ReCoP [Pnma], (010) surface, 5.6 Å film by PW91 (remark: doubtful: it includes the strain energy of another functional's geometry) → surface energy 2.4 J/m²
HfZrTiN3 [Imm2], neutral missing N atom (v_N) (site 1 of 3), calculated in a cell of 30 atoms by GGA-PBEsol → density of states within about 0.4 eV of the Fermi level 0.388 states/eV per atom
Ti2CN [Pmm2], neutral missing N atom (v_N), 32-atom cell, μ_i = μ_i(pure element) by GGA-PBE → formation energy 2.6 eV
MoN(110) surface [I4/mmm], 8.0 Å thick by GGA-PBEsol → density of states within about 0.2 eV of the Fermi level 0.512 states/eV per atom
A15 Ti3Ir by GGA-PBEsol → density of states within about 0.4 eV of the Fermi level 1.332 states/eV per atom
NiAs-type CrSb(10-10) surface, 6.8 Å thick by WC → work function 4.8 eV
PdSe2 [Pbca], Bi substituting for Se, 1 in 16 by r2SCAN+rVV10 → substitution energy -0.2 eV
YTaW4 [F-43m], neutral Ta-on-W antisite (Ta_W), calculated in a cell of 24 atoms by GGA-PBE → density of states within about 0.4 eV of the Fermi level 0.509 states/eV per atom
TaNb2CN2 [C2], P incorporated on the C sublattice (P_C), at a (100) biaxial strain of +2.4% (ordered structure's axes), site fraction 1/4 by GGA-PBEsol → density of states within about 0.4 eV of the Fermi level 0.367 states/eV per atom
α-SnO [P4/nmm], N substituting for O, 12.5% N by r²SCAN → density of states within about 0.4 eV of the Fermi level 0.102 states/eV per atom
GeSi5 [Imm2], neutral Si-on-Ge antisite (Si_Ge), Si-rich limit, 30-atom supercell by GGA-PBEsol → formation energy 0.0 eV
Co2Ni2AlIn3 [I4mm] by GGA-PBEsol → formation energy -0.1 eV per atom
Sr2CuO3(010) surface [Immm], 8.0 Å thick by PBE+D3(BJ) (remark: doubtful: it includes the strain energy of another functional's geometry) → surface energy 1.2 J/m²
PbGe3Se4, sheet by vdW-DF-cx → theoretical band gap 1.2 eV
LiPd2Sn(110) surface [Fm-3m], 4.4 Å thick by GGA-PBEsol → density of states within about 0.2 eV of the Fermi level 0.434 states/eV per atom
GeSiN2O(010) surface [Cc], 5.7 Å thick by SevenNet-0 (machine-learned potential) → surface energy 1.8 J/m²